{"formula": "trigonal Zr2Ni4ZnAl(10-10) slab", "sg": "P-3m1", "case": "t_film = 3.5 Å", "xc": "LDA", "electron work function [eV]": 3.83}
{"formula": "orthorhombic BaIrP(001) slab", "sg": "Cmce", "case": "t_film = 11.5 Å", "xc": "r2SCAN+SOC", "electron work function [eV]": 3.83}
{"formula": "tetragonal LaNiAs2(100) slab", "sg": "P4/nmm", "case": "t_film = 7.9 Å", "xc": "HSE12", "electron work function [eV]": 3.66}
{"formula": "AuAl", "sg": "Pnma", "case": "(010) surface, 5.3 Å film", "xc": "MGGAC", "electron work function [eV]": 4.26}
{"formula": "RhNi4", "sg": "I4/mmm", "case": "(110) surface, 7.2 Å film", "xc": "optPBE-vdW", "electron work function [eV]": 5.15}
{"formula": "tetragonal HfZrTi2As2(100) slab", "sg": "I4mm", "case": "t_film = 5.6 Å", "xc": "r²SCAN", "electron work function [eV]": 3.77}
{"formula": "Mg2Ga", "sg": "P-62m", "case": "(10-10) surface, 6.7 Å film", "xc": "r²SCAN", "electron work function [eV]": 3.97}
{"formula": "orthorhombic InGaAs2(110) slab", "sg": "Amm2", "case": "t_film = 8.7 Å", "xc": "LDA", "electron work function [eV]": 4.49}
{"formula": "monoclinic Ag3Cd2BiO6(010) slab", "sg": "C2/m", "case": "t_film = 10.1 Å", "xc": "WC", "remark": "doubtful", "electron work function [eV]": 5.24}
{"formula": "orthorhombic Pd8AuIn2(001) slab", "sg": "Immm", "case": "t_film = 12.0 Å", "xc": "GGA-PBEsol", "electron work function [eV]": 4.83}
{"formula": "cubic VNi2Al(110) slab", "sg": "Fm-3m", "case": "t_film = 10.1 Å", "xc": "GGA-PBEsol", "electron work function [eV]": 4.62}
{"formula": "Au2AgIn2", "sg": "Pmmn", "case": "(010) surface, 9.3 Å film", "xc": "GGA-PBEsol", "remark": "doubtful", "electron work function [eV]": 4.37}
{"formula": "rhombohedral ScZrPSe(11-20) slab", "sg": "R3m", "case": "t_film = 3.7 Å", "xc": "r²SCAN", "electron work function [eV]": 3.94}
{"formula": "Pd8Au", "sg": "I4/mmm", "case": "(100) surface, 16.5 Å film", "xc": "SG4", "electron work function [eV]": 4.72}
{"formula": "cubic PtPdCu2(110) slab", "sg": "Fm-3m", "case": "t_film = 6.3 Å", "xc": "HISS+SOC", "electron work function [eV]": 5.33}
{"formula": "orthorhombic ScTa2Ru(010) slab", "sg": "Immm", "case": "t_film = 6.7 Å", "xc": "GGA-PBEsol", "electron work function [eV]": 4.44}